Calculated properties

| Crystal | Case | Functional | Remark | Result |
|---|---|---|---|---|
| SrTiO3-based perovskite alloy with 1 Nb on the Ti sublattice and 1 N on the O sublattice per 8 formula units | stress-free P1 cell, most stable ordering found, pseudocubic frame with a ≤ b ≤ c | r²SCAN+rVV10 | not checked against measurements | length of lattice vector a 3.897 Å; cell length b 3.897 Å; unit-cell dimension c 3.962 Å; V_f.u. 60.17 Å³; average bond angle at anions shared by neighboring octahedra 170.5 deg |
| anatase TiO2 with 2 La for Ti and 1 W for Ti in 8 formula units | lowest arrangement found, stress-free, space group P1, the ideal anatase cell's axes a ≤ b | LDA | not checked against measurements; the anatase cell is probably only metastable; the anatase cell is partly reconstructed | length of lattice vector a 3.762 Å; cell length b 3.870 Å; unit-cell dimension c 10.744 Å; V_f.u. 38.42 Å³; max. cell-angle deviation from 90° 10.1 deg |